Q: What does r2SCAN meta-GGA give for a 2D sheet of ordered MoS₁.₅Se₀.₅ (remark: doubtful)?
A: The E_vac − E_CBM is 4.29 eV.

Q: What does MACE-MPA-0 (machine-learned potential) give for monoclinic Sn₂LaNbO₆ in No. 12?
A: The lowest q = 0 optical phonon frequency ν_opt (minus sign if imaginary) is -84.80 1/cm.